When TiSSe (space group I212121) (+1% uniaxial strain along [010]) is calculated with DFT-PBEsol, the hole mass (harmonic mean over directions) is 0.780 m_e, the energy relative to the unstrained cell is 0.002 meV/atom and the uniaxial stress, positive in tension is 0.153 GPa.
We ran DFT-PBEsol on Mo2CrRuN4 (space group P3m1) (P3m1 order with 9% unlike pairs) and found that its density of states within about 0.4 eV of the Fermi level is 0.627 states/eV per atom and its energy relative to the P-3m1 order with 18% unlike pairs is 62.24 meV/atom.
We ran DFT (r2SCAN) on cubic MnCu$_{2}$Ga (space group Fm-3m) (started as Fm-3m) and found that its formation energy is -0.15 eV/atom.
We ran mBEEF on cubic CoCu$_{4}$In (space group F-43m) (-0.8% biaxial strain in the (001) plane) and found that its calculated band gap is 0.00 eV.
We ran rev-vdW-DF2 on rhombohedral Mn$_{2}$SSe$_{2}$ (space group R-3m) and found that its net magnetic moment is 1.43 μB/atom.
We ran DFT (r2SCAN) on monoclinic Ba$_{2}$Ru$_{3}$O$_{8}$ (space group C2/m) (-1.2% biaxial strain in the (001) plane) and found that its lattice constant a is 11.71 Å, its lattice constant b is 6.275 Å, its lattice constant c is 5.512 Å, its density is 6.163 g/cm³, its mean distance to the nearest neighbour is 2.063 Å and its shortest distance from O to its first shell of neighbours is 1.948 Å.
We ran PET-OMat-S (machine-learned potential) on rhombohedral Sc$_{3}$Ag$_{3}$VSe$_{8}$ (space group R-3m) and found that its elastic constant C44 is 0.75 GPa and its Poisson's ratio (Hill average) is 0.429.
When LaZr2Ge (space group Cmcm) is calculated with DFT (r2SCAN), the elastic Debye temperature is 215.5 K.